{"compound": "SnPt₁₁Al₄", "space_group": "Pm", "system": "closely spaced impurity pair", "method": "SOGGA", "remark": "doubtful: it includes the strain energy of another functional's geometry", "E(pair) − E(isolated defects) [eV]": 0.789}
{"compound": "Mg₂Zn₅CdSe₈", "space_group": "P-42m", "system": "intermediate defect pair", "method": "r2SCAN0", "remark": "doubtful: it includes the strain energy of another functional's geometry", "E(pair) − E(isolated defects) [eV]": -0.043}